Calculated properties

Within r2SCAN, the 193Ir Mössbauer spectrum of ScZrIr6 (P4/mmm) is found to have an average Mössbauer isomer shift (IS) referenced to iridium metal of 0.64 mm/s.